1. Au$_3$Ni$_4$ (I4/mmm), (101) slab, t$_{film}$ = 8.2 Å: r2SCAN net magnetic moment μ 0.4 μB/atom
2. Cu$_6$Ni$_6$La (C2/m): r2SCAN unit-cell edge length a 9.588 angstrom, lattice parameter b 8.339 angstrom, lattice parameter c 4.714 angstrom
3. Mn$_2$TaB$_4$ (Immm), P-on-B substitution (3-fold site), 1 out of 20: HSE06 electronic density of states near the Fermi level (within about 0.4 eV) 0.225 states/eV per atom, degree of spin polarisation around E$_F$ 12.42 %, total magnetic moment per cell 26.64 Bohr magnetons, maximum site-projected spin moment 2.932 Bohr magnetons
4. Pb$_7$S$_4$Se$_3$ (C2/m), Cl-on-Se substitution (site 2 of 2), 1 out of 9: HSE06 theoretical energy of the lowest unoccupied state relative to the highest occupied state 0.000 eV
5. Zr$_2$Al$_4$C$_5$ (R$\bar{3}$m): r2SCAN electronic density of states near the Fermi level (within about 0.4 eV) 0.153 states/eV per atom
6. Ga$_2$NiFe (P4/mmm), Al-on-Ga substitution, 1 out of 16: PBEsol electronic density of states near the Fermi level (within about 0.4 eV) 0.558 states/eV per atom
7. Cu$_3$MoSe$_4$ (P$\bar{4}$3m), Cl-on-Se substitution, 1 out of 16: PBEsol substitution energy 0.8 eV
8. Pt$_5$Pu (Cm), Fe-on-Pt substitution (site 3 of 3), 1 out of 30: PBEsol substitution energy 0.0 eV
9. AlY$_2$ (Pnma), (010) slab, t$_{film}$ = 7.6 Å: PET-OMat-S (machine-learned potential) E$_{surf}$ 1.0 J m-2
10. ZnNi$_2$SrF$_8$ (Cmmm): r²SCAN+rVV10 maximum site-projected spin moment 1.758 Bohr magnetons
11. Ti5Si3 (P63/mcm), Sb substituting for Si, 1 in 18: PBEsol substitution energy 0.9 eV
12. AlB$_2$N$_3$, ultrathin sheet: HSE06 IP 6.2 eV